Calculated properties

Formula, System, Functional, Result
hcp Ru (101̄2)[12̄10] symmetrical tilt grain boundary containing Mg, "substituting for Ru, 5.84 solute atoms per nm²", r2SCAN, "shortest Mg–Ru interatomic distance 2.66 angstrom; nearest-neighbor Mg-Mg distance (shortest) 2.70 angstrom; Bader-analysis charge state of the magnesium solute (negative = electrons gained) 1.57 e; GB expansion along the plane normal, referenced to the clean GB 0.22 angstrom"
Mg substituting for Al at the Σ3 (112)[1-10] symmetric tilt grain boundary in CsCl-type RuAl, 4.59 solute atoms per nm², r2SCAN, "shortest Mg–Ru interatomic distance 2.57 angstrom; shortest Mg–Al interatomic distance 2.75 angstrom; Bader-analysis charge state of the magnesium solute (negative = electrons gained) 1.59 e; GB expansion along the plane normal, referenced to the clean GB 0.07 angstrom"